Computed values

| Compound | System | Functional | Remark | Defect segregation energy with respect to bulk MoSi2 (negative = bound) [eV] |
|---|---|---|---|---|
| diffusion of the pair of substitutional Mg and a vacancy on Si sites along the coincidence interface of tetragonal MoSi2(110) with Ti-terminated TiN(111) | matched at 4:9 surface cells, rotated by 0.1°, TiN strained by 0.9% and 0.6% | RPBE | the same calculation in r2SCAN missed its lab check; an idealized interface; may be too low, as the bulk's cell is small | -1.32 |